DFT results

Crystal; Symmetry; Theory; V/N [Å³ per atom]
calcium aluminum chromium oxide Ca4Al6CrO16; I-4; HSE; 14.9
intermetallic Fe3Co7; C2/m; r2SCAN+rVV10; 11.1
intermetallic Zr2Sn; I4/mcm; r2SCAN+rVV10; 22.7
intermetallic LaHfPt; I4/mmm; r²SCAN; 25.1